DFT results

* BaSO4 (Pnma): DFT-PBEsol (remark: of the electrons alone, at long wavelengths) refractive index 1.71, refractive index anisotropy (Δn) 0.0170 [experiment: refractive index = 1.637 (barite, at 589 nm, mean index), size of the birefringence = 0.012 (baryte, single crystal, at 589 nm)]
* α-magnesium antimonide: BLYP ΔHf -0.46 eV/atom [experiment: formation enthalpy = -68.1 kcal/mol]